Simulation summary

Formula & Symmetry & Method & Remark & net spin moment [Bohr magnetons per atom] & lab value \\
\hline
Yb2CdS4 thiospinel & - & rev-vdW-DF2 & in its own antiferromagnetic order & 0.00 & - \\
α-Co & P6_3/mmc & DFT (LDA) & - & 1.51 & saturation moment per atom 1.72 μB (bulk) \\
Heusler Ni2TiIn & - & PBE0 & - & 0.26 & - \\
EuCdGeSe4 & Ama2 & BEEF-vdW & in its own antiferromagnetic order & 0.00 & - \\
garnet-type Co3Al2Si3O12 & - & rVV10 & in its own antiferromagnetic order & 0.00 & - \\
AlB2-type CrB2 & P6/mmm & LAK & - & 0.71 & - \\
kotoite-type Ni3(BO3)2 & - & DFT-HSE06 & in its own antiferromagnetic order & 0.00 & - \\
hexagonal Ti5Si3 & - & OFR2 & - & 0.00 & - \\
NaV2O4 & C2/c & HSEsol & - & 0.43 & - \\
Cr3Si-type Nb3Al & - & PBE0 & - & 0.00 & - \\
tetragonal TiRh & - & PBE+D3 & - & 0.00 & - \\
NaVSi2O6 & C2/c & HSEsol & in its own antiferromagnetic order & 0.00 & - \\
HfMo2 & Fd-3m & PBE+D3 & - & 0.00 & - \\
hexagonal Pd2Ge & P-62m & DFT-HSE06 & - & 0.08 & - \\
rock salt NbC & - & PBE+D3 & - & 0.00 & - \\
D8m Cr5Si3 & - & SCAN & in its own antiferromagnetic order & 0.00 & - \\
Nb & - & DFT-PBEsol & - & 0.00 & - \\
δ-TiH2 & Fm-3m & HSE06+D3 & - & 0.11 & - \\
CoFe2O4 & Imma & BEEF-vdW & - & 0.43 & CoFe2O4 (inverse spinel, Fd-3m): saturation moment per atom 0.529 μB (extrapolated to 0 K) \\
half-Heusler MnIrSn & - & MS2 & in its own antiferromagnetic order & 0.00 & - \\
CdCl2-type NiI2 & - & vdW-DF2 & in its own antiferromagnetic order & 0.00 & - \\
Fe2B2O5 & P-1 & vdW-DF3-opt2 & in its own antiferromagnetic order & 0.00 & - \\
B19 TiPd & - & AM05 & - & 0.00 & - \\
pyrochlore Yb2Ti2O7 & - & BEEF-vdW & - & 0.18 & - \\